MgCd3Se3Te (P3m1), Cl substituting for Se (site 3 of 3), 1 in 12 | r²SCAN | substitutional energy: 0.71 eV
HfPd9Zn2 (P4/mmm, No. 123), Cu substitutional on Pd (site 3 of 4), sublattice concentration 1/18 | r²SCAN | substitutional energy: -0.04 eV
orthorhombic lanthanum indate (Pnma, No. 62), Y substitutional on In, sublattice concentration 1/8 | GGA-PBEsol | substitutional energy: -4.76 eV
vanadium (Im-3m, No. 229), substitutional Sc dopant, sublattice concentration 1/32 | r2SCAN+rVV10 | substitutional energy: 1.49 eV
Pd2Ge (P31m, No. 157), Bi substitutional on Ge (site 1 of 2), sublattice concentration 1/9 | r²SCAN | substitutional energy: 1.82 eV
RuWO5 (Amm2, No. 38), P substitutional on O (next to 2 Ru and 1 W), sublattice concentration 1/20 | r²SCAN | substitutional energy: 4.00 eV
VPt3 (Pm-3m), Mg substituting for Pt, 1 in 24 | HSE | substitutional energy: -0.68 eV
barium zirconate (Imma, No. 74), Bi substitutional on Zr, sublattice concentration 1/8 | LDA (remark: doubtful: it includes the strain energy of another functional's geometry) | substitutional energy: 8.85 eV
tungsten diarsenide (C2/m, No. 12), Mn substitutional on W, sublattice concentration 1/12 | GGA-PBEsol | substitutional energy: -0.04 eV
InGa3S4 (R3m, No. 160), Sn substitutional on Ga (site 1 of 3), sublattice concentration 1/12 | r2SCAN+D3(BJ) | substitutional energy: 2.09 eV
β-aluminum titanate (Cmcm, No. 63), Zr substitutional on Ti, sublattice concentration 1/6 | PET-OMat-S+D3(BJ) (machine-learned potential) | substitutional energy: -0.58 eV
TaNb2CN2 (P-6m2, No. 187), O substitutional on N (next to 3 Nb and 3 Ta), sublattice concentration 1/16 | r²SCAN | substitutional energy: -0.97 eV